When atomic Zn on Zn-precovered Ru(0001) (15.7 Zn/nm²) (cell cross-section 1.59 nm^2) is calculated with optB88-vdW//rev-vdW-DF2 (remark: the same calculation in rev-vdW-DF2 missed its lab check on clean surfaces), the adsorption energy (negative if bound) is -0.55 eV. When the etch step (*O)SiF3 + F2(g) → *OF + SiF4(g) (F2 breaking the last Si-O back bond; once the site has reacted with 1 HF) on α-quartz SiO2(0001) surface with 9.7 geminal OH groups per nm² (supercell cross-section 1.44 nm²) is calculated with RPBE//r2SCAN+rVV10 (remark: not checked against measurements), the reaction energy (from the separated reactants to the separated products) is -1.60 eV. We ran r2SCAN+rVV10 on the etch step F(g) → F (on its neighbour Si), with the surface's Si-Si parted (the first reaction of F• near the Ge-Si back bond of (*Ge)(*Si)(*SiF)GeF) on F-terminated Si0.5Ge0.5(100)-(2×1) surface with one F per dimer atom (near the site: one Si atom starts bonded to Si at 2.34, Si at 2.37, Si at 2.37, Ge at 2.40 Å, 1.22 nm² cell) (remark: one random arrangement of the alloy; the etchant has already bound at the start; the saddle may be that of another motion) and found that its zero-point correction to the activation barrier (from the start of the path) is -0.04 eV and its zero-point correction to the transition-state energy (relative to the separated reactants) is 0.01 eV. When an O atom (bonded to 2 In and 2 Ga; 2.29 Å from the defect) at an O vacancy holding one H (charge -1; as H on metal; the missing O was bonded to 1 In and 3 Ga; nearest metals Ga at 1.7 Å, Ga at 1.9 Å, Ga at 2.2 Å, In at 2.5 Å and Ga at 3.4 Å) in non-crystalline In-Ga oxide of metal composition In:Ga = 1:2 is calculated with r²SCAN (remark: such values missed their lab check; a learned potential made the glass; it may ionize in a larger cell; metals trap two of the electrons, and in HSE06 such forms are almost never as stable as charge +1), the quadrupole coupling C_Q of ¹⁷O is 2.39 MHz and the field-gradient asymmetry η is 0.85. We ran PBE0-D3(BJ)//ωB97X-D3(BJ) on the gas-phase dissociative electron attachment e⁻ + MnCp(CO)2(NCMe) → Mn(CO)2(NCMe)⁻ + Cp (NCMe: acetonitrile) (remark: not checked against measurements; the double hybrid and the other functionals disagree; a ground state's spin is unsure) and found that its thermochemical threshold energy at 0 K is 2.09 eV. We ran r2SCAN ΔSCF on the Ca_Zr-Si_Zr associate in baddeleyite (zirconium(IV) oxide) (charge -2, atom: O with 1 Si at 1.62 Å, 1 Zr at 2.02 Å and 1 Ca at 2.32 Å, 1.6 Å from the defect) (remark: such values missed their lab check) and found that its core-level O 1s binding-energy shift (relative to the same site in the perfect crystal) is 0.31 eV, its core-level O 1s binding-energy shift (relative to the mean over O's sites in the perfect crystal) is 0.08 eV, its initial-state part of the O 1s shift (relative to the same site in the perfect crystal) is -0.33 eV and its final-state (screening) part of the O 1s shift (relative to the same site in the perfect crystal) is 0.64 eV. We ran rev-vdW-DF2 on an ordered monolayer of the carboxylic acid C5H10O2 (R-COOH → RCOO* + ½ H2, R = butyl) on bare Pd(111) (4.36 molecules per nm², 2 per cell) (remark: r2SCAN+rVV10's magnetism here may be an artefact) and found that its number of gauche bonds in the tails is 0 per cell, its mean number of bonds to the surface is 2 per molecule and its mean bond length from the molecule's O to the surface's Pd is 2.10 Å. We ran ωB97M-V/C-PCM//B3LYP-D4 on the aqueous cleavage of the Si-O bond of Si(OH)F2-OH by water (helped by H3PO4) (3 further explicit waters, etchant at 1 mol/L, associative path) (remark: this method missed its lab check) and found that its Gibbs energy of the first transition state relative to the separated reactants (Si-O forms, 25 °C) is 39.7 kJ/mol, its Gibbs energy of the first intermediate relative to the separated reactants (adduct, 25 °C) is 47.9 kJ/mol, its Gibbs energy of the second transition state relative to the separated reactants (H transfer, 25 °C) is 42.2 kJ/mol, its Gibbs energy of the third intermediate relative to the separated reactants (adduct, 25 °C) is 25.3 kJ/mol, its Gibbs energy of the fourth transition state relative to the separated reactants (Si-O breaks, 25 °C) is 29.4 kJ/mol and its Gibbs energy of the product complex relative to the separated reactants (25 °C) is 9.3 kJ/mol. When the point defect Li_Ge in ordered GeSe0.75S0.25 in P-1 (ordered alloy, Wyckoff 2i, site coordination 1 S + 2 Se, d_avg = 2.53 Å) is calculated with HSE06 (remark: not checked against measurements), the highest stable charge is 0.00 e and the lowest stable charge is -1 e. We ran PBEsol on r2SCAN+rVV10 geometries on a slab model of the monoclinic ZrO2 (-111) surface (P21/c, free-standing, 6 cation layers) (unpassivated, 1 Hf on Zr sites per 44 Å² surface cell, dopants in the subsurface cation layer) (remark: not checked against measurements) and found that its solution energy (taking up monoclinic HfO2 and giving off monoclinic ZrO2) is 0.005 eV per Hf and its change on doping in the vacuum-level step (face near the dopants minus far face) is 0.02 eV. When S diffusion along the coincidence interface of Ir(111) with two sheets of graphene (graphene strained by -0.5% and -0.5% to fit a 13:16 surface-cell match at 13.9° rotation) is calculated with RPBE+D4 (remark: the same calculation in r2SCAN missed its lab check; an idealized interface), the activation energy including any defect formation (along [-101]) is 0.85 eV, the activation energy including any defect formation (along [1-21]) is 0.85 eV, the activation energy in the easiest direction minus the bulk's is -2.74 eV and the activation energy in the easiest direction minus the bulk's, plus the segregation energy is -6.14 eV. We ran r²SCAN on nickel monoaluminide in Pm-3m (uniaxial strain ⊥ (110), zero transverse strain) and found that its stiffness of the softest long-wavelength acoustic wave (at 6% tensile strain) is 20.0 GPa and its stiffness of the softest long-wavelength acoustic wave (at 9% tensile strain) is 15.0 GPa. We ran optB88-vdW//rev-vdW-DF2 on a Si3H8 adsorbate on Si-terminated NiSi2(111) bearing 15.6 Ni atoms nm⁻² (cell cross-section 1.15 nm^2) (remark: the same calculation in rev-vdW-DF2 missed its lab check on clean surfaces; an adsorbate has partly split; it may split as it lands) and found that its adsorption energy (negative if bound) is -2.87 eV. When O vacancy with 2 added H atoms near the monoclinic HfO2(001)/amorphous SiO2 interface (z = 5.9 Å into m-HfO2, with z = 0 at interface 1) is calculated with HISS (remark: one site in one model; the passivant doesn't stay bonded at the defect; its depth differs with its charge; the same calculation in HSE06 missed its lab check), the transition level above valence band of monoclinic HfO2 (+4/+2) is 2.20 eV. We ran ωB97M-V/SMD//B3LYP-D4 on hydrolytic cleavage of the silicon–oxygen bond of the SiO2 model compound Si(OSiH3)2Cl-OSiH3 facilitated by aqueous H3PO4 (3 extra explicit H2O, [etchant] = 1 M, associative pathway) (remark: this method missed its lab check; a structure keeps a stray imaginary mode) and found that its Gibbs energy barrier at 25 °C (largest rise from the reactants or any minimum reached first) is 70.5 kJ/mol, its log10 of the Eyring rate per bond in s⁻¹ (25 °C, 1 mol/L of etchant) is 0.4 and its log10 of the second-order Eyring rate constant per bond in L mol⁻¹ s⁻¹ (25 °C, dilute limit) is 0.4. When the half-cell reaction [Cu(C6H5O)(H2O)5]⁺(aq) + e⁻ ⇌ [Cu(C6H5O)(H2O)](aq) + 4 H2O in water (ligand, in any protonation state: phenolate) is calculated with r2SCAN-D4/SMD//B3LYP-D4 with no outer waters and a literature proton hydration energy (remark: the same calculation in ωB97M-V/SMD missed its lab check; the method's mean absolute error on like measurements is 0.26 V), the standard reduction potential vs SHE is 0.14 V.